cubic KHgTlTe [F-43m] by r²SCAN+rVV10 → mean K Bader volume 20.3 Å³, mean Hg Bader volume 34.6 Å³, mean Tl Bader volume 31.0 Å³, mean Te Bader volume 44.8 Å³
orthorhombic ZrSnF6 [Cmme] by r²SCAN+rVV10 → mean Zr Bader volume 9.3 Å³, mean Sn Bader volume 19.4 Å³, mean F Bader volume 13.5 Å³
tetragonal Ba2LuO4 [I4/mmm] by r2SCAN → mean Ba Bader volume 24.6 Å³, mean Lu Bader volume 10.9 Å³, mean O Bader volume 15.6 Å³
cubic CaY12Co6 [Im-3] by r2SCAN → mean Ca Bader volume 20.5 Å³, mean Y Bader volume 24.8 Å³, mean Co Bader volume 27.6 Å³
Ag2Au [Immm] by r2SCAN → mean Ag Bader volume 16.3 Å³, mean Au Bader volume 19.4 Å³
triclinic C15H8O7S [P-1] by r²SCAN+rVV10 → mean C Bader volume 9.4 Å³, mean H Bader volume 5.9 Å³, mean O Bader volume 15.8 Å³, mean S Bader volume 4.0 Å³
tetragonal La2ReO5 [I4/m] by r2SCAN → mean La Bader volume 18.3 Å³, mean Re Bader volume 13.4 Å³, mean O Bader volume 14.1 Å³
cubic HfNiPdSn [F-43m] by r2SCAN → mean Hf Bader volume 13.5 Å³, mean Ni Bader volume 15.0 Å³, mean Pd Bader volume 18.6 Å³, mean Sn Bader volume 18.8 Å³
ZnPdPt2O6 [Cmmm] by r2SCAN → mean Zn Bader volume 9.6 Å³, mean Pd Bader volume 15.3 Å³, mean Pt Bader volume 13.0 Å³, mean O Bader volume 10.1 Å³
monoclinic C26H38N6Ni [C2/m] by r²SCAN+rVV10 → mean N Bader volume 14.8 Å³, mean H Bader volume 6.7 Å³, mean Ni Bader volume 12.7 Å³, mean C Bader volume 10.0 Å³
orthorhombic indium(I) selenide [Cmcm] by r²SCAN+rVV10 → mean In Bader volume 24.6 Å³, mean Se Bader volume 29.5 Å³
trigonal BaSrPd2P2 [P-3m1] by r2SCAN → mean Ba Bader volume 25.9 Å³, mean Sr Bader volume 18.6 Å³, mean Pd Bader volume 22.9 Å³, mean P Bader volume 24.5 Å³